First-principles data

TiO2 (space group I41/amd), anatase structure, in shear on (010) along [100], other stresses relaxed
functional: RPBE
remark: the same calculation in r2SCAN missed its lab check; in r2SCAN an instability sets in before the peak
ideal shear strength (first peak of the true stress): 16.9 GPa

ZrO2 (space group P21/c), baddeleyite structure, axes a < b < c, β = 99°, in shear on (011) along [100], other stresses relaxed
functional: HSE06 on r2SCAN geometries
remark: the same calculation in r2SCAN missed its lab check; the functionals may not fail in the same way
ideal shear strength (estimated at r2SCAN's peak strain): 11.6 GPa

AlAs (space group F-43m), in shear on (001) along [110], other stresses relaxed
functional: HSE06 on r2SCAN geometries
remark: the same calculation in r2SCAN missed its lab check
ideal shear strength (estimated at r2SCAN's peak strain): 13.5 GPa

AlTi (space group P4/mmm), L10 structure, in shear on (111) along [11-2], other stresses relaxed
functional: DFT-r2SCAN
remark: this method missed its lab check; run without spin, though a magnetic state lies lower at the highest stress; in r2SCAN an instability sets in before the peak
ideal shear strength (first peak of the true stress): 5.85 GPa
ratio of the ideal strength to the shear modulus: 0.100